Computed values

At the r²SCAN level, ThSc$_{8}$CsGe$_{2}$N$_{6}$ [Pmmn] shows a surface energy for the energetically favored orientation and termination of 0.02 J m⁻².
At the r²SCAN level, Pt$_{4}$YCaSi$_{4}$ [P4mm] shows a surface energy for the energetically favored orientation and termination of 1.09 J m⁻² and a WF of the most easily formed facet in its most stable termination of 4.12 eV.
According to r²SCAN, AcY$_{4}$BaO$_{8}$ [Pmn2$_{1}$] has a surface energy for the energetically favored orientation and termination of 0.58 J m⁻² and a WF of the most easily formed facet in its most stable termination of 1.92 eV.
According to r²SCAN, Ba2IrPtSi2 [P21] has a surface energy for the energetically favored orientation and termination of 0.33 J m⁻².
At the r²SCAN level, Ca4IrIn [P-1] (element: Ir) shows a surface energy for the energetically favored orientation and termination of 0.55 J m⁻² and an iridium share of the lowest-energy facet viewed down the surface normal of 10 %.
According to r²SCAN, ScPa$_{2}$KP$_{4}$ [R$\bar{3}$m] has a surface energy for the energetically favored orientation and termination of 0.43 J m⁻² and a WF of the most easily formed facet in its most stable termination of 2.80 eV.
At the r²SCAN level, Pt$_{3}$Mo$_{8}$Ti$_{11}$Sc$_{2}$B$_{24}$ [Pmmm] shows a surface energy for the energetically favored orientation and termination of 1.69 J m⁻².
According to r²SCAN, La$_{5}$Ba$_{2}$As$_{3}$S$_{4}$ [R3m] has a surface energy for the energetically favored orientation and termination of 1.00 J m⁻².
At the r²SCAN level, Cu$_{6}$CsP$_{2}$ [P4/mmm] shows a surface energy for the energetically favored orientation and termination of 0.32 J m⁻².
According to r²SCAN, Hf$_{2}$CaN$_{3}$ [Immm] has a surface energy for the energetically favored orientation and termination of 1.02 J m⁻² and a WF of the most easily formed facet in its most stable termination of 1.92 eV.
According to r²SCAN, In$_{4}$Sc$_{6}$Y$_{2}$Ba$_{2}$O$_{3}$ [I4/mmm] has a surface energy for the energetically favored orientation and termination of 0.25 J m⁻² and a WF of the most easily formed facet in its most stable termination of 1.70 eV.
According to r²SCAN, Sc$_{2}$Si [Pnma] (element: Si) has a surface energy for the energetically favored orientation and termination of 1.25 J m⁻², a WF of the most easily formed facet in its most stable termination of 3.27 eV and a silicon share of the lowest-energy facet viewed down the surface normal of 15 %.
According to r²SCAN, Sc$_{2}$SiTe [R$\bar{3}$m] has a surface energy for the energetically favored orientation and termination of 0.67 J m⁻², a WF of the most easily formed facet in its most stable termination of 4.26 eV and a silicon share of the lowest-energy facet viewed down the surface normal of 24 %.
According to r²SCAN, V$_{2}$Ac$_{2}$LaN$_{6}$ [P4/nmm] has a surface energy for the energetically favored orientation and termination of 0.62 J m⁻² and a WF of the most easily formed facet in its most stable termination of 1.25 eV.
At the r2SCAN+rVV10 level, Sr2YS3 [I4/mmm] shows a surface energy for the energetically favored orientation and termination of 0.57 J m⁻² and a WF of the most easily formed facet in its most stable termination of 1.28 eV.
At the r²SCAN level, Ba2Nb2O5N [P4/mmm] shows a surface energy for the energetically favored orientation and termination of 0.65 J m⁻² and a WF of the most easily formed facet in its most stable termination of 0.83 eV.
According to r²SCAN, CsSc3Te4 [R-3m] has a surface energy for the energetically favored orientation and termination of 0.33 J m⁻² and a WF of the most easily formed facet in its most stable termination of 1.76 eV.
According to GGA-PBEsol, Bi$_{2}$Al$_{5}$Ru$_{12}$Zr$_{9}$Cs$_{2}$ [P$\bar{4}$m2] has a surface energy for the energetically favored orientation and termination of 0.03 J m⁻² and a WF of the most easily formed facet in its most stable termination of 1.25 eV.
According to r²SCAN, NaTi3C2O2 [R-3m] has a surface energy for the energetically favored orientation and termination of 1.15 J m⁻² and a WF of the most easily formed facet in its most stable termination of 2.59 eV.
According to r²SCAN, Ir$_{3}$W$_{5}$Nb$_{8}$ [Pmmm] (element: Ir) has a surface energy for the energetically favored orientation and termination of 2.34 J m⁻², a WF of the most easily formed facet in its most stable termination of 4.57 eV and an iridium share of the lowest-energy facet viewed down the surface normal of 53 %.
At the r²SCAN level, YIrZn [Cmcm] shows a surface energy for the energetically favored orientation and termination of 1.25 J m⁻² and a WF of the most easily formed facet in its most stable termination of 3.47 eV.
At the r2SCAN+rVV10 level, Sc$_{2}$SbTe [P6$_{3}$/mmc] shows a surface energy for the energetically favored orientation and termination of 0.88 J m⁻² and a WF of the most easily formed facet in its most stable termination of 3.93 eV.
At the r²SCAN level, Ru$_{5}$Hf$_{4}$Si [R$\bar{3}$m] (element: Si) shows a surface energy for the energetically favored orientation and termination of 2.36 J m⁻², a WF of the most easily formed facet in its most stable termination of 4.25 eV and a silicon share of the lowest-energy facet viewed down the surface normal of 19 %.
At the r²SCAN level, Ni$_{9}$Ba$_{2}$B$_{6}$ [R$\bar{3}$c] shows a surface energy for the energetically favored orientation and termination of 0.64 J m⁻² and a WF of the most easily formed facet in its most stable termination of 2.33 eV.